Simulation summary

Compound  System  Functional  Remark  Result
Ir(111) with its terrace covered by 3.9 F per nm²  etch step *IrF4 + *F → IrF5(g) (the Ir is an adatom, and takes F from the terrace), 1.02 nm² supercell  RPBE//r2SCAN+rVV10  not checked against measurements  reaction energy (to the adsorbed products, before desorption) 0.19 eV; reaction energy (to the adsorbed product in its lowest form found) 0.21 eV
antipolar orthorhombic (Pbca) Hf0.5Zr0.5O2 doped with 9.38 cat.% Ca, charge-compensated by oxygen vacancies on 4.69% of the O sites  σ = 0, single SQS configuration, Zr15Hf14Ca3O61  r2SCAN+rVV10  -  effective coordination number of Ca 6.4; mean bond length of Ca 2.338 Å; effective coordination number of Hf 6.5; mean bond length of Hf 2.120 Å; effective coordination number of Zr 6.5; mean bond length of Zr 2.142 Å
bare Ru(0001) slab  C atom (bonded to 3 H and C) of intact adsorbed EtI, adsorption density 0.99 nm⁻²  RPBE ΔSCF on r2SCAN+rVV10 geometries  not checked against measurements; at best metastable, as a reacted form is lower  core-level C 1s binding-energy shift (relative to C bonded to 3 H and C in gaseous EtI, after adding the adsorbate-free surface's work function) -1.35 eV
the fcc Ir(111) / 7 atomic planes of bcc Mo(110) / fcc Ir(111) junction  listed from the bottom up, matched at 15:14:15 surface cells, strained by up to 1.4%, each crystal's close-packed rows turned from the last one's by 11° then 11°, the two leads aligned  r²SCAN  this method missed its lab check; an idealized interface  work of adhesion (between the Mo and the upper Ir) 5.20 J/m²
O loss from WOF4⁺ to give WF4⁺ in the gas phase  -  ωB97M-V//ωB97X-D3(BJ)  not checked against measurements  dissociation energy at 0 K 3.10 eV
outward diffusion of H at the Ni/Si-terminated NiSi(111) surface  axes b < a < c, 1.3 H atoms/nm², from its most stable site 2.15 to 4.3 Å deep to that up to 2.15 Å deep  BEEF-vdW on rescaled rev-vdW-DF2 geometries  not checked against measurements  overall barrier (without zero-point energy) 0.20 eV
macedonite (lead titanium oxide)  Zn in an interstitial position (Zn_i), using elemental reference phases for the atomic chemical potentials  r2SCAN with HSE06 band edges  a lower state may be missing; not checked against measurements  formation energy with Fermi level in mid gap 1.07 eV; most stable charge with Fermi level in mid gap 2 e
ZnCl2(ads) → ZnCl(ads) + Cl(ads) on the Ni(111) surface  -  optB88-vdW//rev-vdW-DF2  this method puts whole depositions too far uphill  reaction energy (each species adsorbed separately) -0.41 eV
gaseous (1,5-cyclooctadiene)(ethylcyclopentadienyl)iridium (Ir(EtCp)(cod))  C atom (bonded to 3 H and C), single molecule in vacuum  PBEsol ΔSCF on r2SCAN+rVV10 geometries  its lab check passed, but lacked some of these elements  core-level C 1s binding energy (from the vacuum level, calibrated to one measured line) 290.37 eV; core-level C 1s binding-energy shift (relative to C bonded to 4 H in gaseous CH4) -0.47 eV
4H-SiC (P63mc) doped with nitrogen to 1.3×10²¹ cm⁻³ (2.78% of the carbon sites)  periodic supercell, dopant charge state q = 0, h site next to 4 Si, undoped r2SCAN cell parameters, site point group 3m, SOC not included  HSE06 on r2SCAN geometries  this method missed its lab check; another form is close in energy, and other methods may prefer it  optical effective mass along c (undoped host with as many electrons in rigid bands) 0.695 m_e; optical effective mass perpendicular to c (undoped host with as many electrons in rigid bands) 0.365 m_e
reaction Ru(CO)3(PH3)(g) + e⁻ → Ru(CO)2(PH3)⁻(g) + CO⁺(g) + e⁻  -  PBE0-D3(BJ)//ωB97X-D3(BJ)  not checked against measurements  thermochemical threshold energy at 0 K 14.63 eV
amorphous ternary oxide containing gallium and zinc in a mole ratio of 5 to 1  O atom (bonded to 3 Ga; 2.19 Å from the defect) at interstitial H (charge -1; as a hydroxyl; nearest metals Ga at 2.3 Å, Zn at 2.8 Å, Ga at 3.0 Å, Ga at 3.1 Å and Ga at 3.1 Å)  HSE06 on r2SCAN geometries  such values missed their lab check; a learned potential made the glass; metals trap two of the electrons, and in HSE06 such forms are almost never as stable as charge +1  quadrupole coupling C_Q of ¹⁷O 4.11 MHz
zinc-blende SiGe  substitutional P impurity at the Ge site adjacent to a vacancy on the Si sublattice (P_Ge–V_Si), ordered alloy, lowest-energy configuration for each charge state  HSE  the spin is unsure; not checked against measurements  lowest principal value of the elastic dipole (positive if it expands the crystal) (charge -1, Fermi level at the valence band top) -13.5 eV; middle principal value of the elastic dipole (positive if it expands the crystal) (charge -1, Fermi level at the valence band top) -13.5 eV; highest principal value of the elastic dipole (positive if it expands the crystal) (charge -1, Fermi level at the valence band top) -1.5 eV
acetylacetone (enol) adsorbed on α-quartz SiO2(0001) with 9.7 geminal silanols per nm²  non-dissociative adsorption, θ = 0.70 nm⁻²  RPA@PBEsol//r2SCAN+rVV10  the same calculation in CCSD(T)-corrected RPA+rSE missed its lab check  adsorption energy (negative if bound) -0.47 eV
freestanding (211)-oriented antipolar Pbca HfO2 thin film with a thickness of 5 cation layers  hkl for a 10.0 × 5.2 × 5.0 Å cell, ε_biax = +3%, bare  r2SCAN+rVV10  the same calculation in HSE06 missed its lab check; the k-mesh can miss a band edge  ionisation energy (from the bulk band edge, face with the higher vacuum level) 7.48 eV; ionisation energy (from the bulk band edge, face with the lower vacuum level) 6.77 eV
gaseous AlMe2(OSiMe3)  name: dimethyl(trimethylsiloxo)aluminium  ωB97X-D3(BJ)  -  Hirshfeld charge on the Al atom 0.64 e; Hirshfeld charge on each methyl ligand -0.18 e; Hirshfeld charge on the trimethylsiloxo ligand -0.28 e